{"compound": "metathesis reaction W(CH3)6 + Si2H6 → WH(CH3)5 + CH3SiH2SiH3 in the gas phase", "method": "ωB97M-V//ωB97X-D3(BJ)", "remark": "not checked against measurements", "reaction enthalpy ΔHr (298 K) [kJ/mol]": -41.9, "ΔG_rxn (100 °C, 1 bar) [kJ/mol]": -53.7, "ΔG_rxn (200 °C, 1 bar) [kJ/mol]": -56.6, "ΔG_rxn (300 °C, 1 bar) [kJ/mol]": -59.3, "ΔG_rxn (400 °C, 1 bar) [kJ/mol]": -62.0}
{"compound": "gas-phase reaction Mo(N(CH3)2)4 + C6H5OH → Mo(OC6H5)(N(CH3)2)3 + HN(CH3)2", "system": "second reactant: a molecular model of a phenolic hydroxyl; surface modeled: an oxidised carbon mask, or a resist", "method": "r2SCAN-D4//ωB97X-D3(BJ)", "remark": "not checked against measurements", "reaction enthalpy ΔHr (298 K) [kJ/mol]": -27.7}
{"compound": "gas-phase abstraction from Ga(C2H5)3 by atomic chlorine to form Ga(CH3CH)(C2H5)2 and HCl", "method": "PW6B95-D3(BJ)//ωB97X-D3(BJ)", "reaction enthalpy ΔHr (298 K) [kJ/mol]": -42.0}
{"compound": "metathesis reaction WBr5 + Al(CH3)2Cl → WBr4Cl + Al(CH3)2Br in the gas phase", "method": "PW6B95-D3(BJ)//ωB97X-D3(BJ)", "remark": "not checked against measurements; strong spin-orbit coupling is left out", "reaction enthalpy ΔHr (298 K) [kJ/mol]": 3.1}
{"compound": "the gas-phase ligand exchange HfH3F + AlH3 → HfH4 + AlH2F", "method": "CCSD(T)//ωB97X-D3(BJ)", "remark": "not checked against measurements", "reaction enthalpy ΔHr (298 K) [kJ/mol]": 65.7}
{"compound": "gas-phase insertion Ni(tmeda)Cl2 + SiCl2 → Ni(SiCl3)(tmeda)Cl", "system": "tmeda: tetramethylethylenediamine", "method": "r2SCAN-D4//ωB97X-D3(BJ)", "remark": "the same calculation in ωB97M-V missed its lab check on transition metals' reaction enthalpies; a ground state's spin is unsure", "reaction enthalpy ΔHr (298 K) [kJ/mol]": -163.3}
{"compound": "MoO(CH3O)Cl3 + CH3OH → MoO(CH3O)2Cl2 + HCl (gas-phase protonolysis)", "method": "CCSD(T)//ωB97X-D3(BJ)", "remark": "the same calculation in ωB97M-V missed its lab check on transition metals' reaction enthalpies", "reaction enthalpy ΔHr (298 K) [kJ/mol]": -30.5}
{"compound": "the gas-phase protolysis W(NH2)F5 + NH3 → W(NH2)2F4 + HF", "method": "ωB97M-V//ωB97X-D3(BJ)", "remark": "this method missed its lab check on transition metals' reaction enthalpies", "reaction enthalpy ΔHr (298 K) [kJ/mol]": 42.0, "ΔG_rxn (100 °C, 1 bar) [kJ/mol]": 45.4, "ΔG_rxn (200 °C, 1 bar) [kJ/mol]": 46.0, "ΔG_rxn (300 °C, 1 bar) [kJ/mol]": 46.3, "ΔG_rxn (400 °C, 1 bar) [kJ/mol]": 46.5}